nitrogen on the oxygen site near the interface of a-Al₂O₃ on a-In₃GaZn₂O₈, site in the amorphous Al₂O₃ film, 5.3 Å off interface 1, CN = 4 (Al); r²SCAN (remark: one site in one model; shallow levels aren't counted); stable charge with the Fermi level at the VBM of amorphous In3GaZn2O8: 1 e; stable charge with the Fermi level at the CBM of amorphous In3GaZn2O8: 0.00 e